Simulation summary

Q: What does LAK on r2SCAN geometries give for β-Ga2O3 (C2/m) with Pb on 4.17% of the Ga sites (1.6×10²¹ cm⁻³) (periodic array of neutral dopants, site beside 6 O, at the undoped r2SCAN lattice, site symmetry m, no spin-orbit coupling) (remark: not checked against measurements; another form is close in energy, and other methods may prefer it)?
A: The minority-spin VB edge shift (doped − undoped), lowest split level is -0.047 eV, the spectral weight of the lowest-lying minority-spin level derived from the valence-band edge is 13 %, the ΔE_VBM (doped − undoped, 2nd-lowest sublevel, minority spin) is 0.024 eV and the VBM spectral weight in the second lowest of its split levels (minority spin) is 74 %.

Task: estimate the HSE06 on r2SCAN geometries result for Si (Fd-3m) with V on 1.56% of the Si sites (7.7×10²⁰ cm⁻³) (periodic array of neutral dopants, at the undoped r2SCAN lattice, no spin-orbit coupling) (remark: not checked against measurements; its carriers are neither clearly free nor bound; the valence band edge is ill-defined).
Answer: minority-spin VB edge shift (doped − undoped), lowest split level -0.526 eV, spectral weight of the lowest-lying minority-spin level derived from the valence-band edge 16 %, ΔE_VBM (doped − undoped, 2nd-lowest sublevel, minority spin) 0.140 eV and VBM spectral weight in the second lowest of its split levels (minority spin) 79 %

Task: estimate the TASK on r2SCAN geometries result for SiGe:Zn (F-43m, N_Zn = 7.3×10²⁰ cm⁻³, 3.12% of Ge sites) (long-range-ordered alloy, regularly spaced neutral dopants, constrained to the pristine r2SCAN cell, no SO coupling) (remark: not checked against measurements).
Answer: energy of the lowest VBM-derived level in the doped crystal relative to the undoped VBM -0.750 eV, VBM spectral weight (lowest split component) 13 %, doping-induced shift of the second-lowest sublevel of the split valence band edge 0.278 eV and weight of the second-lowest split VBM level in the spectral function 86 %

Task: estimate the r2SCAN result for α-Ga2O3 (R-3c) containing 2.6×10²¹ cm⁻³ substitutional Ce on Ga sites (6.25% site fraction) (periodic dopants in charge state q = 0, undoped lattice parameters from r2SCAN, w/o SOC) (remark: not checked against measurements; dopant states pin the Fermi level, so the carrier count is an estimate).
Answer: shift due to doping of the lowest-energy majority-spin level arising from the splitting of the valence band maximum (VBM) -0.110 eV, spectral weight of the lowest majority-spin VBM-derived level 27 %, energy of the second-lowest majority-spin VBM-derived level relative to the undoped VBM -0.026 eV and share of the valence-band-edge spectral weight in its second-lowest split component (majority spin) 51 %

Task: estimate the TASK on r2SCAN geometries result for AlP:Cd (F-43m, N_Cd = 3.8×10²⁰ cm⁻³, 1.56% of Al sites) (periodic dopants in charge state q = 0, undoped lattice parameters from r2SCAN, w/o SOC) (remark: not checked against measurements; its carriers are neither clearly free nor bound; the valence band edge is ill-defined).
Answer: energy of the lowest VBM-derived level in the doped crystal relative to the undoped VBM -0.171 eV, VBM spectral weight (lowest split component) 37 %, doping-induced shift of the second-lowest sublevel of the split valence band edge 0.152 eV and weight of the second-lowest split VBM level in the spectral function 61 %

Q: What does HSE06 on r2SCAN geometries give for Cd-doped Ge (Fd-3m, 6.8×10²⁰ cm⁻³, 1.56 at.% substitutional Cd) (neutral dopants in a periodic supercell, undoped r2SCAN lattice parameters, without SOC, CBM taken at L) (remark: not checked against measurements)?
A: The energy of the lowest VBM-derived level in the doped crystal relative to the undoped VBM is -0.658 eV, the VBM spectral weight (lowest split component) is 19 %, the doping-induced shift of the second-lowest sublevel of the split valence band edge is 0.326 eV and the weight of the second-lowest split VBM level in the spectral function is 79 %.

Q: What does HSE06 on r2SCAN geometries give for heavily vanadium-doped silicon (Fd-3m, 3.12% of sites substituted, 1.5×10²¹ cm⁻³) (periodic dopants in charge state q = 0, undoped lattice parameters from r2SCAN, w/o SOC) (remark: not checked against measurements; its carriers are neither clearly free nor bound; the valence band edge is ill-defined)?
A: The minority-spin VB edge shift (doped − undoped), lowest split level is -0.674 eV, the spectral weight of the lowest-lying minority-spin level derived from the valence-band edge is 21 %, the ΔE_VBM (doped − undoped, 2nd-lowest sublevel, minority spin) is 0.203 eV and the VBM spectral weight in the second lowest of its split levels (minority spin) is 70 %.

Q: What does r2SCAN give for As-doped In2O3 (Ia-3, 9.5×10²⁰ cm⁻³, 3.12% of In sites substituted) (periodic supercell, dopant charge state q = 0, site next to 6 O, undoped r2SCAN cell parameters, site point group 1, SOC not included) (remark: not checked against measurements; another form is close in energy, and other methods may prefer it)?
A: The energy of the lowest VBM-derived level in the doped crystal relative to the undoped VBM is -0.299 eV, the VBM spectral weight (lowest split component) is 9 %, the doping-induced shift of the second-lowest sublevel of the split valence band edge is -0.114 eV, the weight of the second-lowest split VBM level in the spectral function is 21 %, the energy shift with doping of the third-lowest level split from the valence band edge is 0.057 eV and the spectral weight of the third-lowest level of the split top of the valence band is 60 %.

Task: estimate the LAK on r2SCAN geometries result for BAs:Mg (F-43m, N_Mg = 5.7×10²⁰ cm⁻³, 1.56% of B sites) (periodic dopants in charge state q = 0, undoped lattice parameters from r2SCAN, w/o SOC) (remark: not checked against measurements).
Answer: energy of the lowest VBM-derived level in the doped crystal relative to the undoped VBM -0.507 eV, VBM spectral weight (lowest split component) 22 %, doping-induced shift of the second-lowest sublevel of the split valence band edge 0.199 eV and weight of the second-lowest split VBM level in the spectral function 76 %